BEEF-vdW predicts that HfTiGe$_{2}$ (R$\bar{3}$m) has a near-Fermi-level density of states (DOS, window half-width ≈ 0.2 eV) of 0.289 states/eV per atom and an average v$_{F}$ of 3.908 10⁵ m/s.
rVV10 predicts that 1T-PdS$_{2}$ has a near-Fermi-level density of states (DOS, window half-width ≈ 0.2 eV) of 0.337 states/eV per atom and an average v$_{F}$ of 3.954 10⁵ m/s.
DFT-LDA gives ZrZn$_{2}$Ge (I4/mmm) a near-Fermi-level density of states (DOS, window half-width ≈ 0.2 eV) of 0.504 states/eV per atom and an average v$_{F}$ of 4.726 10⁵ m/s.
MS0 gives NbVFe (Imma) (-2.4% biaxial strain in the (010) plane) a near-Fermi-level density of states (DOS, window half-width ≈ 0.2 eV) of 0.865 states/eV per atom.
r²SCAN predicts that MnCo (Pmma) (+1% biaxial strain in the (001) plane) has a near-Fermi-level density of states (DOS, window half-width ≈ 0.2 eV) of 0.882 states/eV per atom, an average v$_{F}$ of 3.017 10⁵ m/s, a strain energy per atom of 4.168 meV/atom and a direction-averaged in-plane stress σ$_{ip}$ (positive for tension) of 6.290 GPa.
GGA-PBEsol predicts that YCoAl2 (Cmcm) has a near-Fermi-level density of states (DOS, window half-width ≈ 0.2 eV) of 0.756 states/eV per atom.
LDA (VWN) gives Mo$_{2}$WAl (Fm$\bar{3}$m) a near-Fermi-level density of states (DOS, window half-width ≈ 0.2 eV) of 0.863 states/eV per atom and an average v$_{F}$ of 4.324 10⁵ m/s.
DFT-LDA gives SiZrCN (R3m) a near-Fermi-level density of states (DOS, window half-width ≈ 0.2 eV) of 0.288 states/eV per atom and an average v$_{F}$ of 5.893 10⁵ m/s.
r²SCAN gives TiNbCoSi2 (I-4m2) (at 5 GPa) a near-Fermi-level density of states (DOS, window half-width ≈ 0.2 eV) of 0.633 states/eV per atom, a spin polarization P close to the Fermi level of 22.25 % and a highest spin moment of any atom of 1.495 Bohr magnetons.
SCAN gives Ca3In2Al (P4/mmm) a near-Fermi-level density of states (DOS, window half-width ≈ 0.2 eV) of 0.456 states/eV per atom.
HSE predicts that SrCu2GaSn (Imm2) (on the lattice of SrAg2GaSn) has a near-Fermi-level density of states (DOS, window half-width ≈ 0.2 eV) of 0.418 states/eV per atom.
GGA-PBEsol predicts that Ti3NiPd2Ge3 (Amm2) (+3% uniaxial strain along [100]) has a near-Fermi-level density of states (DOS, window half-width ≈ 0.2 eV) of 0.620 states/eV per atom, a strain energy per atom of 5.956 meV/atom and a uniaxial tensile stress (negative in compression) of 4.332 GPa.
r²SCAN gives ZrTi₂AgN (P4/mmm, #123) ([110] axis strained uniaxially by +2%) a near-Fermi-level density of states (DOS, window half-width ≈ 0.2 eV) of 0.792 states/eV per atom, a strain energy per atom of 4.261 meV/atom and a uniaxial tensile stress (negative in compression) of 4.534 GPa.
GGA-PBEsol gives RhCu (P4/nmm) a near-Fermi-level density of states (DOS, window half-width ≈ 0.2 eV) of 1.001 states/eV per atom, an average v$_{F}$ of 2.873 10⁵ m/s, a G$_{VRH}$ of 93.09 GPa, a Young's modulus E in the Hill approximation of 244.0 GPa, an elastic stiffness coefficient c$_{11}$ of 348.8 GPa and an elastic stiffness coefficient c$_{12}$ of 141.6 GPa.
r2SCAN+rVV10 gives dhcp Pd a near-Fermi-level density of states (DOS, window half-width ≈ 0.2 eV) of 2.110 states/eV per atom and an average v$_{F}$ of 2.422 10⁵ m/s.
vdW-DF2 predicts that RhCu$_{2}$In (I$\bar{4}$m2) has a near-Fermi-level density of states (DOS, window half-width ≈ 0.2 eV) of 0.383 states/eV per atom and an average v$_{F}$ of 6.999 10⁵ m/s.
mBEEF predicts that BaIn$_{2}$ (Imma) (+1.5% biaxial strain in the (001) plane) has a near-Fermi-level density of states (DOS, window half-width ≈ 0.2 eV) of 0.201 states/eV per atom, a strain energy per atom of 2.277 meV/atom and a direction-averaged in-plane stress σ$_{ip}$ (positive for tension) of 0.826 GPa.
DFT-LDA gives TiMnIrNi (Pmmm) (remark: not the ground state) a near-Fermi-level density of states (DOS, window half-width ≈ 0.2 eV) of 1.000 states/eV per atom, an average v$_{F}$ of 2.722 10⁵ m/s, a spin polarization P close to the Fermi level of -17.89 % and a highest spin moment of any atom of 2.892 Bohr magnetons.
GGA-PBEsol gives ZrV$_{2}$CuN (P4/mmm) a near-Fermi-level density of states (DOS, window half-width ≈ 0.2 eV) of 0.680 states/eV per atom, a G$_{VRH}$ of 83.23 GPa, a Young's modulus E in the Hill approximation of 219.6 GPa, an elastic stiffness coefficient c$_{11}$ of 370.2 GPa, an elastic stiffness coefficient c$_{12}$ of 186.8 GPa and an elastic stiffness coefficient c$_{13}$ of 74.05 GPa.
As measured, Ni (fcc, Fm-3m) has an ordered moment of 0.6 μB (for Ni, 0 K, neutron diffraction). HSE predicts that hexagonal close-packed Ni (remark: doubtful: the cell isn't fully relaxed) has a near-Fermi-level density of states (DOS, window half-width ≈ 0.2 eV) of 0.394 states/eV per atom, a spin polarization P close to the Fermi level of -42.87 % and a highest spin moment of any atom of 0.907 Bohr magnetons.
HSE gives HfPd$_{2}$In (Fm$\bar{3}$m) a near-Fermi-level density of states (DOS, window half-width ≈ 0.2 eV) of 0.458 states/eV per atom and an average v$_{F}$ of 5.721 10⁵ m/s.
LAK predicts that GaAlNAs (P$\bar{4}$m2) (on the lattice of GaAlNP) has a near-Fermi-level density of states (DOS, window half-width ≈ 0.2 eV) of 0.089 states/eV per atom.
GGA-PBEsol predicts that TiS (P63/mmc) (remark: doubtful: the average over energy may be far from the value at the Fermi level itself, and can even change the other way) has a near-Fermi-level density of states (DOS, window half-width ≈ 0.2 eV) of 0.560 states/eV per atom.
DFT-LDA predicts that Sb$_{3}$GaN$_{2}$As$_{2}$ (Amm2) (on the lattice of In3GaN2As2) has a near-Fermi-level density of states (DOS, window half-width ≈ 0.2 eV) of 0.477 states/eV per atom.
GGA-PBEsol gives Cu5Al (Cmmm) (on the lattice of Ni5Al) a near-Fermi-level density of states (DOS, window half-width ≈ 0.2 eV) of 0.286 states/eV per atom.
HSEsol+SOC gives CaAg$_{3}$Si$_{2}$ (Cmmm) (on the lattice of CaAg3Ga2) a near-Fermi-level density of states (DOS, window half-width ≈ 0.2 eV) of 0.262 states/eV per atom.
revTPSS gives MgSiN$_{2}$ (R$\bar{3}$m) (on the lattice of MgCN2) a near-Fermi-level density of states (DOS, window half-width ≈ 0.2 eV) of 0.044 states/eV per atom.
r2SCAN+SOC gives AuGeAs$_{2}$ (C2/m) a near-Fermi-level density of states (DOS, window half-width ≈ 0.2 eV) of 0.309 states/eV per atom and an average v$_{F}$ of 9.104 10⁵ m/s.
GGA-PBEsol predicts that CaScCu2Pb2 (P-3m1) (+1.5% biaxial strain in the (0001) plane, other dimensions held) has a near-Fermi-level density of states (DOS, window half-width ≈ 0.2 eV) of 0.479 states/eV per atom and a direction-averaged in-plane stress σ$_{ip}$ (positive for tension) of 2.419 GPa.
DFT-LDA predicts that ScTe (P6$_{3}$/mmc) (at 1.5 GPa) has a near-Fermi-level density of states (DOS, window half-width ≈ 0.2 eV) of 0.507 states/eV per atom.
GGA-PBEsol gives Mg$_{5}$Ni (P4/mmm) a near-Fermi-level density of states (DOS, window half-width ≈ 0.2 eV) of 0.439 states/eV per atom, a direction-averaged Drude plasma frequency of 6.539 eV, an in-plane Drude plasma frequency of 6.544 eV, a Drude plasma energy ħω_p along the c axis of 6.529 eV, an orientationally averaged ρλ figure of merit of 10.29 10⁻¹⁶ Ω m² and an ab-plane ρ × λ of 9.981 10⁻¹⁶ Ω m².
HSEsol predicts that Ti$_{2}$IrSi$_{3}$ (P4/mmm) (on the lattice of Ru2IrSi3) has a near-Fermi-level density of states (DOS, window half-width ≈ 0.2 eV) of 0.663 states/eV per atom.